Calculated properties

Crystal; Case; Theory; On-site force constant (stiffest axis, with all other atoms held) [eV/Å²]; On-site force constant (middle axis, with all other atoms held) [eV/Å²]; On-site force constant (softest axis, with all other atoms held) [eV/Å²]
2H-WS2; N–N defect pair (NS–NS), 2H polytype, at the measured lattice, charge 0, Cs symmetry, atom: the other of the defect's two N, with 3 W as neighbours; DFT-r2SCAN; 18.5; 17.6; 16.5